{"formula": "the reaction RhCl3* → RhCl2* + Cl* on Si-terminated MnP-type RhSi(011) (axes b < a < c) precovered with 7.6 Cl per nm²", "case": "1.58 nm² cell", "xc": "rev-vdW-DF2", "remark": "the layer rearranges into a higher form than its reference, and a lower one may exist", "d_TS(Rh-Cl), breaking bond [angstrom]": 2.90, "modulus of the imaginary harmonic frequency of the transition structure on a rigid slab [cm⁻¹]": 86, "net atomic Bader charges summed over the adsorbate in the transition state [e]": -1.48, "E_ZPE(TS) − E_ZPE(IS) [eV]": -0.01}
{"formula": "reaction chd* → cyclo[CH2CHCHCHCHCH]* + H* on Ru(0001) precovered with 1.9 (MeCp) per nm²", "case": "1.59 nm² cell, chd: 1,3-cyclohexadiene", "xc": "r2SCAN+rVV10//rev-vdW-DF2", "remark": "the same calculation in rev-vdW-DF2 missed its lab check on clean surfaces' barriers; the clean surface's cell may differ in width", "ΔΔE_TS (covered − clean, each vs. gas phase) [eV]": 0.66}
{"formula": "hexagonal La2O3", "case": "sulfur interstitial migration, path: the lowest for long-range travel within one plane, charge +2", "xc": "DFT-r2SCAN", "remark": "not checked against measurements", "E_m [eV]": 1.35}
{"formula": "adsorbed CH3C(O)2CHCO on Ir(100)", "xc": "RPBE//rev-vdW-DF2", "remark": "the same calculation in rev-vdW-DF2 missed its lab check", "E_form (ref. CH4(g), H2O(g), H2(g)) [eV]": 6.36}
{"formula": "a-Ga-Zn-O (cation ratio Ga:Zn = 5:1)", "case": "O atom (neighbours Ga at 1.83 Å (which has 4 O), Zn at 1.91 Å (3 O), Ga at 1.99 Å (5 O); 2.87 Å from the defect) at an O vacancy holding one H (charge +1; as H on metal; the missing O was bonded to 2 Ga and 1 Zn; nearest metals Ga at 2.0 Å, Ga at 2.0 Å, Zn at 2.6 Å, Ga at 3.1 Å and Ga at 3.3 Å)", "xc": "DFT-r2SCAN", "remark": "such values missed their lab check; a learned potential made the glass", "C_Q(¹⁷O) [MHz]": 5.89, "quadrupolar asymmetry parameter η_Q": 0.23}
{"formula": "calcium- and hafnium-codoped wurtzite GaN, with 16.7% and 16.7% of cation sites occupied, respectively", "case": "(0001) film at -2% biaxial strain, one quasi-random Ga32Ca8Hf8N48 cell, lowest unconstrained path found for polarization reversal in 48 formula units", "xc": "HSE06 on r2SCAN+rVV10 geometries", "remark": "not checked against measurements", "transition-state energy for polarization switching, relative to the initial polar state [meV per formula unit]": 68.1}
{"formula": "orthorhombic Mo2C", "sg": "Pbcn, No. 60", "case": "iridium replacing carbon", "xc": "RPBE on r2SCAN geometries", "remark": "not checked against measurements", "heat of solution of iridium (references: bulk Ir, diamond-phase carbon) [eV]": 4.93}
{"formula": "amorphous 1:4:1 indium-gallium-zinc oxide", "case": "O atom (bonded to 2 Ga and 1 Zn at 1.88 to 1.97 Å), defect-free, quenched sample 6", "xc": "HSE06 on r2SCAN geometries", "remark": "such values missed their lab check; a learned potential made the glass", "C_Q(¹⁷O) [MHz]": 2.57}
{"formula": "cubic BAs", "sg": "F-43m, No. 216", "case": "in tension along [211], other stresses relaxed", "xc": "RPBE", "σ_true (tension, ε = 1%) [GPa]": 2.80, "σ_true (tension, ε = 2.5%) [GPa]": 6.78, "σ_true (tension, ε = 5%) [GPa]": 12.7, "σ_true (tension, ε = 7.5%) [GPa]": 17.8, "σ_true (tension, ε = 10%) [GPa]": 21.8, "σ_true (tension, ε = 12.5%) [GPa]": 24.7}
{"formula": "C", "sg": "Fd-3m", "case": "Be on C's site next to a vacancy of C, charge +1, spin 1/2, about Cs symmetry, nucleus: Be with 6 C at 1.95 to 2.07 Å, part of the defect, 2.03 Å from the atom with the most spin", "xc": "DFT-HSE06", "remark": "may not be the lowest state of this charge", "principal hyperfine value of Be-9, smallest in magnitude [MHz]": -2.00, "intermediate-magnitude principal ⁹Be hyperfine value [MHz]": 6.80, "largest in absolute value of the three ⁹Be principal hyperfine couplings [MHz]": 8.18}
{"formula": "rutile TiO2", "sg": "P4_2/mnm, No. 136", "case": "hydrogen–aluminum defect pair (H_i–Al_Ti), charge -1, spin 1/2, about C1 symmetry, nucleus: Ti with 6 O at 1.97 to 2.04 Å, with the most spin", "xc": "PBEsol on HSE06 geometries", "remark": "not checked against measurements", "e²qQ/h of ⁴⁷Ti [MHz]": 6.41}
{"formula": "silicon vacancy close to the Si(001)/Si4O5N2 interface", "case": "1.0 Å into the Si from interface 1, at a site bonded to 1 O + 3 Si, Fermi level at the VBM of Si, against Si", "xc": "DFT-r2SCAN", "remark": "one site in one model; a nearby site is lower; a lower state of another sort isn't counted; not checked against measurements", "E_form(q = -1) [eV]": 4.01}
{"formula": "single Zr adatom at a close-packed step on the W(110) surface", "xc": "transition-state theory on r2SCAN+rVV10", "remark": "this method missed its lab check on barriers; the slab's magnetism may be an artefact", "terrace diffusion hop rate per path at 25 °C [s⁻¹]": 20000, "terrace diffusion hop rate per path at 100 °C [s⁻¹]": 790000, "terrace diffusion hop rate per path at 250 °C [s⁻¹]": 5.3e+07, "terrace diffusion hop rate per path at 400 °C [s⁻¹]": 5.5e+08}
{"formula": "SiO2 layer on Si0.75Ge0.25(001) strained to match silicon in-plane", "case": "Si dangling bond (backed by two Si and one Ge, a model of the Pb1 centre) with added Cl near the interface, 1.0 Å into the Si0.75Ge0.25 from interface 1", "xc": "DFT-r2SCAN", "remark": "one site in one model; the site was built around H, so may be tight; a lower structure may be missing; its depth differs with its charge; not checked against measurements", "energy change upon passivation, with atoms supplied by or released as Cl2 molecules and the Fermi energy at the center of the Si0.75Ge0.25 bandgap (negative when exothermic) [eV]": -1.90, "HCl-based passivation reaction energy with 1/2 H2 by-product (negative if exothermic), Fermi energy at mid-gap of Si0.75Ge0.25 [eV]": -0.94}
{"formula": "substitutional Si on the S site in freestanding 1T-ZrS2 monolayer", "xc": "r2SCAN+rVV10 + SOC", "remark": "one charge is never the lowest in HSE06 (negative U); such values missed their lab check", "E(-/2-) - E_VBM [eV]": 1.57, "E_CBM - E(-/2-) [eV]": -0.08, "(-1/-2) charge transition level relative to the vacuum level [eV]": -5.19}
{"formula": "tetragonal Ta4N5", "sg": "I4/m, No. 87", "case": "O bound to the N vacancy, the lowest of the inequivalent N sites, O next to 5 Ta and 1 N, including the vacancy's formation, O taken from H2O with release of H2, removed N referred to the pure element", "xc": "r2SCAN+rVV10 on rescaled r2SCAN geometries", "remark": "not checked against measurements", "E_sol (no ZPE) [eV]": 1.08, "heat of solution with the ZPE correction calculated in r2SCAN [eV]": 0.85}
{"formula": "cubic Co", "sg": "Fm-3m, No. 225", "case": "densely packed, square-faceted A step on the (111) facet, unreconstructed, one layer high, from the vicinal (335) surface with terraces 7.8 Å wide", "xc": "r2SCAN+rVV10 on rescaled PBEsol geometries", "remark": "this method missed its lab check", "step energy per repeat unit along the edge [meV]": 423, "ledge energy per unit length [meV/Å]": 170.8}
{"formula": "aqueous-phase oxidation by peroxyacetic acid of the Si-Si bond in silicon modeled as a SiF3-SiH2SiH3 cluster", "case": "3 further explicit waters, etchant at 1 mol/L, multistep oxidation", "xc": "r2SCAN-D4/SMD//B3LYP-D4", "remark": "this method missed its lab check", "ΔG‡ at 25 °C (maximum rise in G from the reactants or any prior minimum) [kJ/mol]": 23.5, "log10 of the per-bond transition state theory rate in s⁻¹ at 25 °C in 1 M etchant": 8.7}
{"formula": "initially adsorbate-free Al(110) slab with F added at an areal density of 6.7 nm⁻²", "case": "recoil ejection of F from the surface, kick along the outward normal to the F atom, which has 1 F-Al bond to the surface and is outermost, 0.90 nm² cell at 0 K", "xc": "r2SCAN+rVV10 on r2SCAN geometries", "remark": "the same calculation in r2SCAN missed its lab check on differences between elements' cohesive energies", "rigid dissociation energy for loss of neutral F (no atoms relaxed) [eV]": 7.25}
{"formula": "a-In-Ga-O (cation ratio In:Ga = 1:2)", "case": "O atom (bonded to 2 In and 1 Ga at 1.82 to 2.17 Å), defect-free, quenched sample 6", "xc": "DFT-r2SCAN", "remark": "such values missed their lab check; a learned potential made the glass; the sign means little, as η is near 1", "C_Q(¹⁷O) [MHz]": 4.91, "quadrupolar asymmetry parameter η_Q": 0.96}
{"formula": "gaseous CoI(CO)", "case": "name: carbonyliodocobalt", "xc": "G0W0@ωB97X-D3(BJ)//ωB97X-D3(BJ)", "remark": "not checked against measurements", "vertical ionization energy from occupied level 7 (counted from the HOMO, degenerate levels as one) [eV]": 10.9, "vertical ionization energy from occupied level 8 (counted from the HOMO, degenerate levels as one) [eV]": 11.2, "vertical ionization energy from occupied level 9 (counted from the HOMO, degenerate levels as one) [eV]": 11.3, "vertical ionization energy from occupied level 10 (counted from the HOMO, degenerate levels as one) [eV]": 11.9, "vertical ionization energy from occupied level 11 (counted from the HOMO, degenerate levels as one) [eV]": 16.9, "vertical ionization energy from occupied level 12 (counted from the HOMO, degenerate levels as one) [eV]": 16.9}
{"formula": "VSi2", "sg": "P6222", "case": "P trapped at a vacancy of Si", "xc": "r2SCAN+rVV10 on rescaled r2SCAN geometries", "remark": "not checked against measurements", "log10 of the vacancy concentration per host atom required to trap 50% of the P at 100 °C": -88.5, "log10 of the vacancy concentration per host atom required to trap 50% of the P at 400 °C": -49.5, "log10 of the vacancy concentration per host atom required to trap 50% of the P at 800 °C": -31.4}
{"formula": "amorphous GeS2", "case": "reaction S-S + H2 → S-H + H-S of one molecule with one S-S bond, lowest found in a search over such bonds", "xc": "r2SCAN on r2SCAN+rVV10 geometries", "remark": "barely checked against measurements; a learned potential made the glass; probably about 0.2 eV too low, to judge by coupled cluster on molecules", "barrier height ΔE‡ relative to the infinitely separated molecule and glass [eV]": 2.07}
{"formula": "baddeleyite (ZrO2)", "case": "gold replacing zirconium, charge 0, spin 1/2, about C1 symmetry, nucleus: O with 3 Zr at 2.08 to 2.18 Å, 2.71 Å from the atom with the most spin", "xc": "DFT-HSE06", "remark": "this charge is never the stable one", "¹⁷O principal hyperfine coupling constant (smallest in magnitude) [MHz]": 0.50, "intermediate-magnitude principal value of the ¹⁷O hyperfine tensor [MHz]": 0.79, "largest-magnitude principal value of the ¹⁷O hyperfine tensor [MHz]": -10.8, "core-polarisation term of the isotropic ¹⁷O HFCC [MHz]": 3.00}
{"formula": "amorphous In-Zn oxide (In:Zn = 5:1)", "case": "In atom (with a share of the trapped electrons; neighbours O at 2.13, 2.22, 2.25 and 2.27 Å; nearest metal In at 3.02 Å; 1.81 Å from the defect) at an O vacancy (charge 0; the missing O was bonded to 3 In; nearest metals In at 1.8 Å, In at 1.9 Å, In at 2.2 Å, Zn at 3.4 Å and Zn at 3.5 Å)", "xc": "DFT-r2SCAN", "remark": "a learned potential made the glass; it may ionize in a larger cell; includes a lasting rearrangement of the glass", "n_s(defect) − n_s(no defect) within the same atom's sphere": 0.12}
{"formula": "a-InGaZnO4 functionalized with OH at 6.9 groups/nm²", "case": "O atom (in C2H6GaO; bonded to H and Ga, and to Ga of the surface; donating an H bond to O) of the adsorbed product of the step O-GaEt2* + H2O → O-GaEt(OH)* + C2H6 (earlier: GaEt3 binds at O-H and loses Et as C2H6), coverage 0.86 per nm²", "xc": "HSE06 ΔSCF on r2SCAN+rVV10 geometries", "remark": "not checked against measurements; one small patch, and a learned potential made the glass; the surface is metastable, as it has a lower form; the product may have lower forms", "ΔBE(O 1s) vs. gas-phase H2O (reference O bonded to 2 H) [eV]": -3.60}
{"formula": "hydroxylated bixbyite In2O3(111) with 3.4×10¹⁴ cm⁻² bridging OH groups", "case": "reaction O-ZnMe* + H2O → O-Zn(OH)* + CH4 (co-reactant's ligand exchange; following O-H* + ZnMe2 → O-ZnMe* + CH4; the grafted Zn is bonded to one O and one OH of the surface), 1.78 nm² cell", "xc": "transition-state theory on HSE06-D3(BJ)//r2SCAN+rVV10", "remark": "r2SCAN+rVV10 missed its lab check on barriers", "log k (base 10, s⁻¹) referenced to the adsorbed state, T = 400 °C": 2.6}
{"formula": "amorphous In-Ga-Zn oxide (In:Ga:Zn = 1:3:2)", "case": "O atom (bonded to 1 In and 2 Zn; 2.63 Å from the defect) at an O vacancy (charge +2; the missing O was bonded to 1 In and 2 Ga; nearest metals Ga at 2.4 Å, In at 2.5 Å, Ga at 2.5 Å, Zn at 2.9 Å and Zn at 3.3 Å)", "xc": "DFT-r2SCAN", "remark": "such values missed their lab check; a learned potential made the glass", "C_Q(¹⁷O) [MHz]": 4.66, "quadrupolar asymmetry parameter η_Q": 0.15}
{"formula": "amorphous 3:1:2 indium-gallium-zinc oxide", "case": "In atom (with a share of the trapped electrons; neighbours O at 2.06, 2.09 and 2.15 Å; nearest metal In at 2.92 Å; 1.46 Å from the defect) at an O vacancy (charge 0; the missing O was bonded to 3 In and 1 Ga; nearest metals In at 1.5 Å, Ga at 1.8 Å, In at 2.3 Å, In at 2.4 Å and Zn at 3.0 Å)", "xc": "HSE06 on r2SCAN geometries", "remark": "such values missed their lab check, which had only other elements; a learned potential made the glass; it may ionize in a larger cell", "nuclear quadrupole interaction constant C_Q(¹¹⁵In) [MHz]": 217, "quadrupolar asymmetry parameter η_Q": 0.49}
{"formula": "SiHI2 coadsorbed with a pre-existing C6H6 adlayer (1.7 per nm²) on Si-terminated C54-TiSi2(111)", "case": "1.82 nm² cell", "xc": "rev-vdW-DF2", "remark": "this method missed its lab check on clean surfaces", "E_form (ref. HI(g), SiH4(g), H2(g)) [eV]": -2.75}
{"formula": "bare (111)-oriented copper surface", "case": "surface Cu atom (bonded to 9 Cu, and to O of the adsorbate; 0.1 Å above the adsorbate-free surface's top heavy atom; one of 2 alike) beside the adsorbed product of the step Cu(acac)2 → Cu(acac)* + acac*, coverage 1.14 per nm²", "xc": "RPBE ΔSCF on r2SCAN+rVV10 geometries", "remark": "its lab check passed, but had no case like this; the product may have lower forms", "binding energy of the Cu 2p3/2 photoemission line (zero at the Fermi level, calibrated using one measured line) [eV]": 932.40, "Cu 2p3/2 CLS relative to the substrate component [eV]": -0.41}
{"formula": "a-In-Zn-O (cation ratio In:Zn = 1:5)", "case": "Zn atom (bonded to 4 O; 3.25 Å from the defect) at an O vacancy holding one H (charge -1; as H on metal; the missing O was bonded to 1 In and 3 Zn; nearest metals Zn at 1.8 Å, Zn at 2.0 Å, Zn at 2.2 Å, In at 2.7 Å and Zn at 3.0 Å)", "xc": "DFT-r2SCAN", "remark": "not checked against measurements; a learned potential made the glass; it may ionize in a larger cell; metals trap two of the electrons, and in HSE06 such forms are almost never as stable as charge +1; includes a lasting rearrangement of the glass; without the cell's charged background, about 0.2 eV higher per unit of positive charge; with the core hole its sign may differ", "initial-state contribution to the Zn 1s binding energy shift from the average over Zn atoms in the defect-free film [eV]": 0.08, "initial-state Zn 1s core-level binding energy shift relative to the same atom in the defect-free structure [eV]": -0.06}